DFT results

At the DD-RSH-CAM level, Ge on the Te site (Ge(Te)) in rhombohedral Bi2Te3 in R-3m, no. 166 (site 6c, coordination 3 Bi + 2 Te, d_mean = 3.36 Å) shows a nearest-neighbour Ge–Te distance, charge state +4 of 2.70 Å, a Ge displacement from the ideal lattice site, charge state +4 of 2.11 Å, a nearest-neighbour Ge–Bi distance, charge state -1 of 2.89 Å and a Ge displacement from the ideal lattice site, charge state -1 of 0.16 Å.